Task: estimate the r2SCAN result for CoFeSi₂ (Cm, #8).
Answer: volume scaling exponent of the magnetic moment 3.60 and bulk modulus B 232 GPa

Task: estimate the r2SCAN result for ScTaPt2 (Amm2).
Answer: resistivity–mean free path product along the worst axis 23.8 ×10⁻¹⁶ Ω m²

Task: estimate the r2SCAN result for Mg2Pd3Pt4 (C2/m).
Answer: nearest-neighbour Mg–Pd distance 2.76 angstrom and shortest Pt–Pt distance 2.76 angstrom

Q: What does HSE06 give for NbCeN₃ (P2₁/m, #11)?
A: The theoretical E_gap is 2.10 eV.